[r²SCAN] NbMn2Pd8 in C2/m: 4d-projected local density of states at the Fermi level per eV per niobium atom = 1.20, 3d-projected local density of states at the Fermi level per eV per manganese atom = 0.24, 4d-projected local density of states at the Fermi level per eV per palladium atom = 0.27
[r²SCAN] Sn2CuNi9 in P4/mmm: 3d-projected local density of states at the Fermi level per eV per nickel atom = 0.92, 3d-projected local density of states at the Fermi level per eV per copper atom = 0.37, 5s-projected local density of states at the Fermi level per eV per tin atom = 0.087, 5p-projected local density of states at the Fermi level per eV per tin atom = 0.19